First-principles data

DFT (PBE) gives HfNi2Si2 in I4/mmm (+1% biaxial strain in the (001) plane) a mean density of states in a window of roughly ±0.2 eV centred on EF of 0.501 states/eV per atom.
SCAN predicts that trigonal PbGe2SnTe5 in No. 156 ((0001) in-plane biaxial strain of +2%) has a mean density of states in a window of roughly ±0.2 eV centred on EF of 0.444 states/eV per atom.
DFT (PBEsol) predicts that cubic LaSb in No. 225 (using the YSb cell parameters) has a mean density of states in a window of roughly ±0.2 eV centred on EF of 0.195 states/eV per atom and a mean Fermi speed of 4.913 10⁵ m/s.
DFT (PBE) predicts that AlMo in Cmmm has a mean density of states in a window of roughly ±0.2 eV centred on EF of 0.590 states/eV per atom.
DFT (PBE) predicts that orthorhombic LiInOTe in No. 25 ((001) in-plane biaxial strain of -0.75%) has a mean density of states in a window of roughly ±0.2 eV centred on EF of 0.265 states/eV per atom, a mean Fermi speed of 4.602 10⁵ m/s, a strain energy per atom of 0.411 meV/atom and a mean in-plane stress σ∥ (positive = tensile) of -0.343 GPa.
WC gives delta-WN in P-6m2 (+2% biaxial strain in the (0001) plane, other dimensions held) a mean density of states in a window of roughly ±0.2 eV centred on EF of 0.499 states/eV per atom, a mean Fermi speed of 7.158 10⁵ m/s, a strain energy per atom of 21.00 meV/atom and a mean in-plane stress σ∥ (positive = tensile) of 15.37 GPa.
r2SCAN meta-GGA predicts that PNbO4 in Cmmm (remark: doubtful) has a mean density of states in a window of roughly ±0.2 eV centred on EF of 0.039 states/eV per atom.
DFT (PBEsol) gives tetragonal Pt5InSi in No. 123 a mean density of states in a window of roughly ±0.2 eV centred on EF of 0.434 states/eV per atom.
PBEsol+D3(BJ) gives a 2D sheet of Cu2Ga2SeSTe2 a mean density of states in a window of roughly ±0.2 eV centred on EF of 0.234 states/eV per atom.
r2SCAN meta-GGA gives Heusler Co2MnGa in No. 225 a mean density of states in a window of roughly ±0.2 eV centred on EF of 0.596 states/eV per atom, a mean Fermi speed of 2.344 10⁵ m/s, a spin polarisation near the Fermi level of 28.88 % and a largest local spin magnetic moment μ_spin of 2.975 μ_B. Experimentally, it has an ordered moment of 3 μB (L21, for Mn).
r2SCAN meta-GGA predicts that orthorhombic ZrSi in No. 65 has a mean density of states in a window of roughly ±0.2 eV centred on EF of 0.405 states/eV per atom and a mean Fermi speed of 4.777 10⁵ m/s.
DFT-LDA predicts that tetragonal MoGeSi in No. 107 (under biaxial strain of +3% in the (001) plane, other dimensions fixed) (remark: doubtful) has a mean density of states in a window of roughly ±0.2 eV centred on EF of 0.152 states/eV per atom.
DFT (PBEsol) gives AuCuSn2 in Imm2 (-0.5% uniaxial strain along [010]) a mean density of states in a window of roughly ±0.2 eV centred on EF of 0.309 states/eV per atom, a strain energy per atom of 0.251 meV/atom and a σ_uniaxial (tensile > 0) of -0.692 GPa.
DFT (PBEsol) predicts that MgMnBi in F-43m has a mean density of states in a window of roughly ±0.2 eV centred on EF of 0.861 states/eV per atom, a mean Fermi speed of 2.497 10⁵ m/s, a spin polarisation near the Fermi level of -78.47 %, a largest local spin magnetic moment μ_spin of 3.358 μ_B, an orientationally averaged unscreened plasma frequency of 3.498 eV and an orientationally averaged ρλ figure of merit of 17.19 10⁻¹⁶ Ω m².
DFT (PBEsol) gives orthorhombic InHgO in No. 67 (external pressure of 9 GPa) a mean density of states in a window of roughly ±0.2 eV centred on EF of 0.350 states/eV per atom.
DFT-LDA gives orthorhombic SrCaTa2O6 in No. 44 ((001) in-plane biaxial strain of -3.6%) a mean density of states in a window of roughly ±0.2 eV centred on EF of 0.275 states/eV per atom.